Within RPBE//rev-vdW-DF2, the gas-to-solid reaction forming one ZrSi2(s) from ZrCl4(g) and 2 SiH4(g), with 2 H2(g) and 4 HCl(g) as by-products (remark: this method missed its lab check, putting depositions too far uphill) is found to have a ΔE_elec of reaction of 3.60 eV, a thermodynamic driving force as ΔG of reaction at 200 °C, each gas at 1 bar of 1.94 eV, a thermodynamic driving force as ΔG of reaction at 300 °C, each gas at 1 bar of 1.61 eV and a thermodynamic driving force as ΔG of reaction at 400 °C, each gas at 1 bar of 1.28 eV. thermal atomic layer deposition of Rh on Rh(100) using [RhCl(PF3)2]2 and H2 (doses: 10 Pa for 2 s then 100 Pa for 10 s, with 5 s purges) was studied in a mean-field microkinetic model on optB88-vdW//rev-vdW-DF2 (worse than guessing on published processes) (remark: this model missed its lab check; self-limited growth; not yet steady), where its net Rh atom uptake per ALD cycle at 300 °C equals 1.2 atoms/nm². the reaction of [Pt(OH)4(H2O)2] with C2H4O2 in water to give [Pt(C2H3O2)(OH)3(H2O)2] and H2O (ligand, in any protonation state: acetate) was studied in ωB97M-V/SMD//B3LYP-D4 with no outer waters (remark: not checked against measurements, and ωB97M-V/SMD's mean absolute error on binding constants is 9.3 log units), where its common logarithm of the reaction equilibrium constant at 25 °C equals 6.1 and its standard molar Gibbs energy of reaction at 25 °C equals -34.9 kJ mol⁻¹. Co at the Σ3 (112)[1-10] symmetric tilt grain boundary in fcc Cu (substituting for Cu, 3.19 solute atoms per nm²) was studied in r²SCAN (remark: the solute's site lies off the boundary plane), where its minimum Co-Cu internuclear distance equals 2.47 Å, its net atomic charge of the Co solute from Bader analysis equals 0.22 e, its dilation normal to the GB plane relative to the clean GB equals 0.02 Å and its magnetic moment at the Co solute site equals 1.87 μ_B. Within transition-state theory on HSE06-D3(BJ)//r²SCAN+rVV10 with a CCSD(T) cluster correction, the etch step F(g) → F (on its neighbour Si), with the surface's C-Si parted (the first reaction of F• near the C-Si back bond of (*Si)3CF) on 4H-SiC(000-1), with one F on each top C atom (0.98 nm² cell) (remark: this method missed its lab check on barriers; another bond may react more easily; on the hexagonally stacked one of this polytype's two terraces; semilocal DFT tends to lower or remove radicals' barriers) is found to have a log10 of the gas-surface reaction rate per open site in s⁻¹ at 1 Torr and 25 °C, gas phase as the initial state of 0.6, a log10 of the gas-surface reaction rate per open site in s⁻¹ at 1 Torr and 250 °C, gas phase as the initial state of 2.2 and a log10 of the gas-surface reaction rate per open site in s⁻¹ at 1 Torr and 600 °C, gas phase as the initial state of 3.1. three-step thermal ALD of CoAl with Co(CH2CHCH2)(CO)3, Al(CH3)2Cl and H2 pulses, in that order, on CoAl(110) with mixed Al–Co termination (doses: 10 Pa for 2 s then 100 Pa for 10 s then 100 Pa for 10 s, with 5 s purges) was studied in a mean-field microkinetic model on RPBE//rev-vdW-DF2 (worse than guessing on published processes) (remark: this model missed its lab check; growth from the precursor alone may be false; the model has no sink for the precursor's carbon, so any that stays limits growth; no growth of CoAl; that may be false, as this functional puts deposition too far uphill), where its net Al atom uptake per ALD cycle at 300 °C equals 0.0064 atoms/nm² and its net Al atom uptake per ALD cycle at 400 °C equals 0.019 atoms/nm². Within LDA, anion-substituted WZ ZnO ([Se] = 8.33% of anions) (stress-free Zn48O44Se4 supercell, lowest-barrier unconstrained polarization reversal pathway found in 48 f.u.) (remark: not checked against measurements) is found to have a polarization switching barrier of 66.9 meV per formula unit. Within PBEsol (partly with r²SCAN force constants) + T-matrix and Boltzmann transport, the Ga_Zn defect in zinc telluride (ZnTe) (defects of charge +1 at 1 × 10²⁰ cm⁻³, no scattering by free electrons or holes) (remark: the same calculation in r2SCAN missed its lab check on dopants that give free carriers) is found to have a ⟨τph-def⁻¹⟩ at 0.5 THz (mass difference only) of 0.00012 ns⁻¹, a ⟨τph-def⁻¹⟩ at 1 THz (mass difference only) of 0.0040 ns⁻¹, a ⟨τph-def⁻¹⟩ at 1.5 THz (mass difference only) of 0.074 ns⁻¹ and a ⟨τph-def⁻¹⟩ at 2 THz (mass difference only) of 0.086 ns⁻¹. Within rev-vdW-DF2, bond scission in Mo(PF3)6* to give Mo(PF3)5* and PF3* on Mo(110) with a pre-existing CO adlayer of density 8.0 nm⁻² (1.75 nm² of surface per periodic cell) (remark: this method missed its lab check on clean surfaces' barriers; the clean surface's value is doubtful) is found to have a ΔETS relative to the clean surface (gas-phase reference for both) of 0.35 eV. In2O3 (cubic, Ia-3) with 6.25% P occupancy of the In sublattice (1.9×10²¹ cm⁻³) (periodic neutral doping, 6 O neighbour shell, cell fixed at the r2SCAN lattice of the undoped host, site symmetry 2) was studied in r²SCAN (remark: not checked against measurements; the host is distorted throughout the cell), where its fractional lattice constant change divided by dopant number density equals 1.89 Å3 and its calculated lattice-strain component of ΔEg upon doping equals -0.061 eV. the transition state in the aqueous cleavage of the Sn-O bond of SnF3-OSi(OH)3 (a cluster model of a silicate of Sn) by OH⁻ (3 further explicit waters, etchant at 1 mol/L, hydrolysis; at this point: Sn-O breaks) was studied in ωB97M-V/SMD//B3LYP-D4, where its partial charge on the central Sn from IAO population analysis equals 2.10 e and its intrinsic atomic orbital (IAO) charge of the departing oxygen equals -0.93 e. Within PBEsol at r²SCAN's lattice, the (Al_La–Ge_La) defect complex in A-lanthanum sesquioxide (charge -3, at a 4-fold site of O, C1 symmetry, local vibrational mode: the highest of 4, mainly a stretch of O-Al) (remark: its lab check passed, but had no case like this) is found to have a harmonic frequency ω of 701 cm-1. substitutional F on the O site in amorphous In-Zn-O (In:Zn = 1:1) (on a fourfold-coordinated O site with Zn (1.92, 1.96, 2.04 Å) and In (2.21 Å) neighbors in the pristine host) was studied in DD-PBE0 (remark: a learned potential made the glass; not checked against measurements; one site in one model; includes a lasting rearrangement of the glass), where its Fermi level, counted upwards from the conduction band minimum, at which the ion takes two electrons and parts into a neutral O vacancy and a distant ion (charge +1) equals 0.68 eV. A Ga atom (neighbours O at 1.85, 1.85 and 1.91 Å; nearest metal In at 3.16 Å; 1.86 Å from the defect) with the most spin in its sphere at an O vacancy with one H 2.6 Å away (charge 0; as H on metal; the missing O was bonded to 2 In and 1 Ga; the metals nearest to the vacant site are Ga at 1.9 Å, In at 2.3 Å, In at 2.3 Å, Ga at 3.0 Å and In at 3.4 Å) in amorphous In-Ga-O with In:Ga = 3:1 was studied in LAK on r²SCAN geometries (remark: not checked against measurements; a learned potential made the glass; the isotropic part lacks core polarization; this form is never the stable one in HSE06), where its ⁶⁹Ga isotropic hyperfine coupling constant equals 2312 MHz, its ⁶⁹Ga principal HFCC (smallest in magnitude) equals 2233 MHz, its principal ⁶⁹Ga HFCC (middle in magnitude) equals 2236 MHz and its ⁶⁹Ga hyperfine tensor eigenvalue of greatest magnitude equals 2465 MHz. Within HSE06 + one-dimensional multiphonon theory, the N_i defect in gallium monoarsenide (GaAs) (overall spin moment 1 μB when the defect charge is 0, 0 μB when it is -1) (remark: such values missed their lab check badly, and real capture can be far faster) is found to have a direct non-radiative multiphonon capture cross-section for electrons at 300 K, defect initially in charge state 0 of 2.6e-15 cm², a direct non-radiative multiphonon capture cross-section for electrons at 150 K, defect initially in charge state 0 of 5e-15 cm², a direct non-radiative multiphonon capture cross-section for electrons at 450 K, defect initially in charge state 0 of 1.8e-15 cm², a nonradiative electron capture coefficient at 300 K, direct multiphonon emission, for a center initially in charge state 0 of 1.2e-07 cm³/s and a local Arrhenius activation energy of the electron-capture cross-section σn at about 300 K, trap charge 0 before capture of -0.02 eV. Within RPBE//r²SCAN+rVV10, the reaction Bi (adatom) + P (top layer) → Bi (top layer) + P (adatom) (incorporation of an adatom) on bare GaP(110) surface (cell cross-section 1.25 nm² parallel to the surface) (remark: not checked against measurements) is found to have an incorporation energy (negative if favourable) of 0.79 eV. Within LDA, wurtzite Zn0.67Mg0.33O with Si on 4.17% of the cation sites and compensating vacancies on 4.17% of the cation sites (stress-free, one quasi-random Zn28Mg16Si2O48 cell, single domain) (remark: the same calculation in r2SCAN+rVV10 missed its lab check) is found to have a piezoelectric strain constant d33 of 17.3 pm/V, a piezoelectric strain constant d31 of -7.3 pm/V, a piezoelectric strain constant d15 of -11.3 pm/V and an effective piezoelectric coefficient d33,f of a clamped film along c of 9.02 pm/V. a lone Zr ad-atom on Al(110) was studied in r²SCAN+rVV10 (remark: this method missed its lab check on barriers; the adatom is metastable, as it's lower once it enters or rearranges the surface), where its Ea for hopping along the second-fastest diffusion direction equals 2.260 eV and its exchange-mechanism migration barrier of the adatom at the surface equals 0.200 eV. The band of the Hf-Cl stretch of Cl bonded to Hf (mixed with the motion of the slab's own bonds; 2 modes per cell) at the reacting site before the step HfCl3* → HfCl2* + Cl* (earlier: HfCl4 dissociates at its bond to Cl) on adsorbate-free α-Al2O3(0001) (cell covering 1.4 square nanometres) was studied in r²SCAN+rVV10 (remark: other bonds also changed, which the equation doesn't show; less sure, as it couples to atoms that were held), where its portion of the band attributable to the stated motion equals 42 %. The reaction Sn-O-H* + SiMe3(NMe2) → Sn-O-SiMe3* + HNMe2 (next cycle's ligand exchange; following O-H* + SnCl4 → O-SnCl3* + HCl and then O-SnCl3* + H2O → O-SnCl2(OH)* + HCl and then O-SnCl2(OH)* + H2O → O-SnCl(OH)2* + HCl and then O-SnCl(OH)2* + H2O → O-Sn(OH)3* + HCl; the grafted Sn is bonded to one O and one OH of the surface) on α-cristobalite SiO2(101) with 4.9 single silanols per nm² (1.63 nm² cell) was studied in r²SCAN+rVV10 (remark: not checked against measurements; includes a rearrangement of the surface; other bonds change too; the reference surface relaxed to a lower form; the starting fragment isn't quite the equation's), where its E(pre-reaction complex) − E(surface) − E(gas-phase reactant) equals -0.43 eV. the aqueous cleavage of the Sn-O bond of Sn(OH)F2-OSn(OH)3 (a cluster model of SnO2) by acid hydrolysis with H3O⁺ (3 further explicit waters, etchant at 1 mol/L, hydrolysis) was studied in ωB97M-V/SMD//B3LYP-D4 (remark: this method missed its lab check; includes the metal's uptake of water; the metal may hold too few waters; forms with a further bridge, which can be much lower, were left out), where its E_elec(RC) rel. to isolated reactants equals -216.3 kJ mol⁻¹, its ΔE‡ for Sn–O cleavage relative to separated reactants equals -157.6 kJ mol⁻¹ and its Eel(product complex) − Eel(separated reactants) equals -178.0 kJ mol⁻¹. An O atom (bonded to 3 In and 1 Zn; 2.89 Å from the defect) at an O vacancy holding two H (charge +2; as one H on metal and a hydroxyl; the missing O was bonded to 2 In and 1 Ga; nearest metals Ga at 1.7 Å, In at 2.3 Å, In at 2.9 Å, In at 3.3 Å and Zn at 3.4 Å) in amorphous InGaZnO_x (In/Ga/Zn molar ratio 3/1/1) was studied in LAK on r²SCAN geometries (remark: such values missed their lab check; a learned potential made the glass; includes a lasting rearrangement of the glass), where its ¹⁷O C_Q equals 2.95 MHz. Within HISS, As on Ga's site near the interface of Al2O3 on As-terminated In0.5Ga0.5As(001) (5.4 Å into the In0.5Ga0.5As from interface 2, the lower As-terminated (001) face of In0.5Ga0.5As against Al2O3, at a site bonded to 4 As, Fermi level at the VBM of In0.5Ga0.5As, against grey As and α-Ga) (remark: one site in one model; not converged with the cell's size; a hybrid's energy for a metal is a doubtful reference; not checked against measurements) is found to have a defect formation energy E_f for q = -2 of 4.30 eV. the reactant complex of the gas-phase protolysis Pt(CH3)CpF2 + HF → PtCpF3 + CH4 (2S+1 = 1) was studied in ωB97X-D3(BJ), where its length of the Pt–C bond that is cleaved in the reaction equals 2.04 Å, its platinum-carbon bond order from Mayer analysis for the bond that the reaction breaks equals 0.91, its length of the H–F bond that is cleaved in the reaction equals 0.97 Å, its hydrogen-fluorine bond order from Mayer analysis for the bond that the reaction breaks equals 0.84, its Pt-F internuclear distance for the bond formed in going from reactants to products equals 3.45 Å and its bond order (Mayer) of the Pt–F bond formed on going from reactants to products equals 0.04. The recoil ejection of Si from the surface of Si(100)-(2×1), with one F on each dimer atom (kick along the outward normal to the Si atom, which has 4 Si-Si bonds to the surface and lies 2.71 Å below the highest atom, 1.18 nm² cell at 0 K, one trajectory after a recoil of 13.61 eV) was studied in r²SCAN molecular dynamics, where its perpendicular kinetic energy E⊥ of Si at 5.68 fs equals 12.02 eV, its perpendicular kinetic energy E⊥ of Si at 11.96 fs equals 9.08 eV, its perpendicular kinetic energy E⊥ of Si at 17.87 fs equals 7.23 eV, its perpendicular kinetic energy E⊥ of Si at 25.79 fs equals 5.42 eV, its perpendicular kinetic energy E⊥ of Si at 34.72 fs equals 4.29 eV and its perpendicular kinetic energy E⊥ of Si at 44.52 fs equals 3.59 eV. An O atom (bonded to 1 In and 3 Zn; 2.92 Å from the defect) at an O vacancy holding two H (charge 0; as two H on metals; the missing O was bonded to 2 In and 2 Zn; nearest metals In at 2.0 Å, Zn at 2.1 Å, Zn at 2.2 Å, In at 2.9 Å and Ga at 3.1 Å) in amorphous InGaZnO_x (In/Ga/Zn molar ratio 1/1/4) was studied in HSE06 on r²SCAN geometries (remark: such values missed their lab check; a learned potential made the glass), where its ¹⁷O C_Q equals 2.48 MHz. Within HSE06 on r²SCAN geometries, an O atom (bonded to 2 Ga and 1 Zn; 3.58 Å from the defect) at interstitial H (charge +1; as a hydroxyl; nearest metals Zn at 2.3 Å, Zn at 2.4 Å, Ga at 2.6 Å, Zn at 2.7 Å and Zn at 3.1 Å) in amorphous Ga-Zn-O with Ga:Zn = 1:2 (remark: such values missed their lab check; a learned potential made the glass; includes a lasting rearrangement of the glass) is found to have a ¹⁷O C_Q of 4.13 MHz. Within DD-PBE0 on HSE06 geometries, the (Mg_Hf–Cu_i) defect complex in monoclinic hafnium(IV) oxide (charge 0, spin 1/2, about C1 symmetry, nucleus: Cu with 4 O at 1.90 to 1.95 Å, 1 Mg at 2.46 Å and 1 Hf at 2.65 Å, part of the defect and with the most spin) (remark: transition-metal guests' couplings missed their lab check; much of the isotropic part may be the PAW potential's error; the orbital term is left out, and may be large) is found to have an isotropic hyperfine coupling constant a_iso for ⁶³Cu of -339 MHz. Si2Cl6* dissociation to 2 SiCl3* on the Co/Si termination of CoSi2(110) was studied in harmonic transition-state theory on r²SCAN+rVV10//rev-vdW-DF2 (remark: the same calculation in rev-vdW-DF2 missed its lab check on barriers; DFT didn't follow the whole path), where its decadic logarithm of the forward rate coefficient in s⁻¹ at 200 °C equals 7.5, its decadic logarithm of the forward rate coefficient in s⁻¹ at 300 °C equals 8.3, its decadic logarithm of the forward rate coefficient in s⁻¹ at 400 °C equals 8.8, its log10 of the reverse rate constant in s⁻¹ at 300 °C, per site at unit coverages equals -7.4 and its log10 of the reactive sticking coefficient at 300 °C equals -3.2. Within PBE0-D3(BJ)//ωB97X-D3(BJ), gaseous LaEt2(NH2) (name: amidodiethyllanthanum) (remark: not checked against measurements) is found to have a vertical ionization potential of 7.24 eV, an adiabatic ionization potential of 6.43 eV, an adiabatic electron affinity EA_ad of 0.31 eV and an E(neutral) − E(anion) at the anion's equilibrium geometry of 0.60 eV. interstitial H in amorphous In-Ga-Sn-Zn oxide (In:Ga:Sn:Zn = 2:1:1:2) (145-atom sample no. 6) was studied in HSE06 (relaxed in HSE06) + transition-state theory with r²SCAN prefactors (remark: a learned potential made the glass; the activation energy is too high, to judge by measurements on In-Ga-Zn oxides), where its effective activation energy of defect diffusion, charge state +1, 100 to 400 °C equals 1.66 eV and its log D0 (base 10, D0 in cm²/s) from the Arrhenius relation D = D0 exp(-Ea/kT), q = +1, 100 to 400 °C equals 0.1. F⁻-mediated scission of the Si-Si σ bond in SiH3-SiH3 in water (cluster model of silicon) (microsolvated by 2 extra waters, 1 mol/L etchant, associative route) was studied in PBE0-D3(BJ)/SMD//B3LYP-D4 (remark: this method missed its lab check; no saddle was found, so a constrained structure stands in for it; in ωB97M-V/SMD it lies below a neighboring minimum, so is no barrier from that side), where its ΔG‡ of TS2 (Si–Si scission, 25 °C) measured from the separated reactants equals 74.8 kJ mol⁻¹.